CH3CH(CH2)CH3 adsorbed on Al/Cu-terminated η2-CuAl(001) (axes b < c < a) / rev-vdW-DF2 / shortest adsorbate-to-substrate C–Al bond distance 2.02 Å / length of the C–C bond in the adsorbed state 1.53 Å
CH3 adsorbed on Al/Co-terminated CoAl(110) precovered with 4.4 AlCl per nm², 0.91 nm² cell / rev-vdW-DF2 / shortest adsorbate-to-substrate C–Al bond distance 2.18 Å / shortest adsorbate-to-substrate C–Co bond distance 2.18 Å / longest C-H bond length in the adsorbate 1.12 Å
CpH adsorbed on Al-terminated D023-ZrAl3(110) / rev-vdW-DF2 / shortest adsorbate-to-substrate C–Al bond distance 2.10 Å / longest C-C bond length in the adsorbate 1.53 Å
CH3CHCH3 on the θ-CuAl2(101) surface terminated by Al and Cu / rev-vdW-DF2 / shortest adsorbate-to-substrate C–Al bond distance 2.03 Å / length of the C–C bond in the adsorbed state 1.53 Å
Sc(Me-amd)Cp2 adsorbed on Al/Sc-terminated Al3Sc(111) precovered with 15.3 Al per nm², 2.03 nm² cell, Me-amd: N,N'-dimethylacetamidinate / rev-vdW-DF2 (remark: the surface itself rearranges; the layer rearranges into a higher form than its reference, and a lower one may exist) / shortest adsorbate-to-substrate C–Al bond distance 2.23 Å / longest Sc-N bond length in the adsorbate 2.16 Å / longest C-N bond length in the adsorbate 1.45 Å / longest Sc-C bond length in the adsorbate 2.60 Å / longest C-C bond length in the adsorbate 1.50 Å